Computed values

Compound  Symmetry  Functional  Result
monoclinic Ba4YNp3O12  C2/m, No. 12  r2SCAN shifted to the HSE06 gap  RI at 589 nm (vibration direction 10° from a) 2.07; n at 589 nm along the indicatrix axis 46° from the crystallographic c axis 2.11; refractive index n at 42° from [010] (λ = 589 nm) 2.23
orthorhombic LaGaOS2  Pbcm, No. 57  r2SCAN shifted to the HSE06 gap  refractive index at 589 nm for light polarized along a 2.64; index of refraction along b at a wavelength of 589 nm 2.50; refractive index n in the crystallographic c direction at λ = 589 nm 2.49
monoclinic LiAsO3  C2/c, No. 15  r2SCAN shifted to the HSE06 gap  n at 589 nm along the indicatrix axis 6° from the crystallographic c axis 1.70; index of refraction along b at a wavelength of 589 nm 1.75; refractive index n for 589 nm light polarised nearly normal to the b–c plane 1.76
CsAg2HfF8  C2/m  r2SCAN shifted to the HSE06 gap  refractive index n in the crystallographic c direction at λ = 589 nm 1.12; index of refraction along b at a wavelength of 589 nm 1.47; n(589 nm) for E ⊥ bc 1.64
orthorhombic RbEr2Cu3S5  Cmcm, No. 63  r2SCAN shifted to the HSE06 gap  refractive index at 589 nm for light polarized along a 2.73; index of refraction along b at a wavelength of 589 nm 2.73; refractive index n in the crystallographic c direction at λ = 589 nm 2.86
triclinic PtTeBr2  P-1, No. 2  r2SCAN+rVV10 shifted to the HSE06 gap  n at 589 nm along the indicatrix axis 32° from the crystallographic c axis 3.66; refractive index n at 51° from [010] (λ = 589 nm) 4.50; RI at 589 nm (vibration direction 40° from a) 5.27
triclinic LaNpO4(OH)2  P-1, No. 2  r2SCAN shifted to the HSE06 gap  n at 589 nm along the indicatrix axis 61° from the crystallographic c axis 1.82; RI at 589 nm (vibration direction 27° from a) 2.09; n at 589 nm along the indicatrix axis 52° from the crystallographic c axis 2.12
C10H10Cl4I2N2O2U  C2/m  r2SCAN shifted to the HSE06 gap+SOC  RI at 589 nm (vibration direction 43° from a) 1.64; index of refraction along b at a wavelength of 589 nm 1.83; n at 589 nm along the indicatrix axis 30° from the crystallographic c axis 2.03
tetragonal LiMnNpO6  P4_2nm, No. 102  r2SCAN shifted to the HSE06 gap  ordinary index no at 589 nm (E ⊥ c) 2.77; refractive index n in the crystallographic c direction at λ = 589 nm 2.84
rhombohedral CsLi2HoI6  R-3, No. 148  r2SCAN+rVV10 shifted to the HSE06 gap  ordinary index no at 589 nm (E ⊥ c) 1.91; refractive index n in the crystallographic c direction at λ = 589 nm 1.89
rhombohedral Cs3Zn2CoF9  R-3m, No. 166  r2SCAN+U shifted to the HSE06 gap  ordinary index no at 589 nm (E ⊥ c) 1.56; refractive index n in the crystallographic c direction at λ = 589 nm 1.57
Ag2BiSbS4  Imma  r2SCAN shifted to the HSE06 gap  refractive index at 589 nm for light polarized along a 5.11; index of refraction along b at a wavelength of 589 nm 4.76; refractive index n in the crystallographic c direction at λ = 589 nm 4.97
Ag3OsBr2F6  C2/m  r2SCAN shifted to the HSE06 gap  n at 589 nm along the indicatrix axis 6° from the crystallographic c axis 2.05; index of refraction along b at a wavelength of 589 nm 2.28; refractive index n for 589 nm light polarised nearly normal to the b–c plane 2.53
triclinic C10H16N2S4  P-1, No. 2  r2SCAN+rVV10 shifted to the HSE06 gap  refractive index n at 33° from [010] (λ = 589 nm) 1.82; n at 589 nm along the indicatrix axis 43° from the crystallographic c axis 1.84; RI at 589 nm (vibration direction 17° from a) 2.04
monoclinic Rb3LiCu2Cl8  C2/m, No. 12  r2SCAN+rVV10 shifted to the HSE06 gap  n at 589 nm along the indicatrix axis 33° from the crystallographic c axis 1.79; RI at 589 nm (vibration direction 27° from a) 1.92; index of refraction along b at a wavelength of 589 nm 2.38
Cs2CeNp2S6  C2/m  r2SCAN+rVV10 shifted to the HSE06 gap  refractive index along c* at a wavelength of 589 nm 2.06; RI at 589 nm (vibration direction 31° from a) 2.56; refractive index n at 31° from [010] (λ = 589 nm) 3.33
Gd3MnAlS7  P63  r2SCAN shifted to the HSE06 gap  ordinary index no at 589 nm (E ⊥ c) 2.61; refractive index n in the crystallographic c direction at λ = 589 nm 2.65
orthorhombic Na5NbS4Cl2  Amm2, No. 38  r2SCAN+rVV10 shifted to the HSE06 gap  refractive index at 589 nm for light polarized along a 2.01; index of refraction along b at a wavelength of 589 nm 2.07; refractive index n in the crystallographic c direction at λ = 589 nm 2.08
trigonal AcPtBr  P-3m1, No. 164  r2SCAN+rVV10 shifted to the HSE06 gap  ordinary index no at 589 nm (E ⊥ c) 3.84; refractive index n in the crystallographic c direction at λ = 589 nm 2.57
trigonal KLaFe(CN)6  P-31c, No. 163  r2SCAN shifted to the HSE06 gap  ordinary index no at 589 nm (E ⊥ c) 1.77; refractive index n in the crystallographic c direction at λ = 589 nm 1.76
β-ReCl4  P2/c  r2SCAN+rVV10 shifted to the HSE06 gap  index of refraction along b at a wavelength of 589 nm 2.30; n at 589 nm along the indicatrix axis 36° from the crystallographic c axis 2.36; RI at 589 nm (vibration direction 39° from a) 2.82
monoclinic Tl3(HSeO4)(SeO4)  Cm, No. 8  r2SCAN shifted to the HSE06 gap  refractive index approximately perpendicular to (001) at a wavelength of 589 nm 1.92; index of refraction along b at a wavelength of 589 nm 1.96; RI at 589 nm (vibration direction 8° from a) 1.98
rhombohedral Cu3VTe3Se  R3m, No. 160  r2SCAN shifted to the HSE06 gap  ordinary index no at 589 nm (E ⊥ c) 4.30; refractive index n in the crystallographic c direction at λ = 589 nm 4.66
orthorhombic Li2CuBr3  Imm2, No. 44  r2SCAN shifted to the HSE06 gap  refractive index at 589 nm for light polarized along a 1.81; index of refraction along b at a wavelength of 589 nm 1.79; refractive index n in the crystallographic c direction at λ = 589 nm 1.79